Calculations on Cd at the Zn position (Cd_Zn) in cubic ordered Mg0.25Zn0.75Se (P-43m, #215) (an ordered alloy) with DFT (r2SCAN) yield a Bader charge of the Cd atom in charge state 0 of 0.80 e. With r²SCAN+rVV10, we obtain for Cd at the Al position (Cd_Al) in cubic ordered AlSb0.75As0.25 (P-43m, #215) (an ordered alloy) a Bader charge of the Cd atom in charge state -1 of 0.36 e.